First-principles data

Calculations on an O atom (neighbours Ga at 1.87 Å (which has 4 O), Zn at 2.00 Å (2 O), Zn at 2.09 Å (4 O), In at 2.23 Å (6 O); 2.92 Å from the defect) at an O vacancy (charge +1; the missing O was bonded to 1 Ga and 2 Zn; nearest metals Zn at 1.8 Å, Zn at 2.6 Å, Ga at 3.5 Å, Zn at 3.6 Å and Zn at 3.6 Å) in InGaZnO$_4$ in the amorphous phase with LAK on r2SCAN geometries (remark: not checked against measurements; a learned potential made the glass; it may ionize in a larger cell; this form is never the stable one in HSE06) yield a ¹⁷O Fermi contact term of -73.3 MHz, a smallest-magnitude principal value of the ¹⁷O hyperfine tensor of -64.7 MHz, an oxygen-17 principal hyperfine parameter A of intermediate magnitude of -65.0 MHz and a ¹⁷O hyperfine principal value (largest in magnitude) of -90.3 MHz.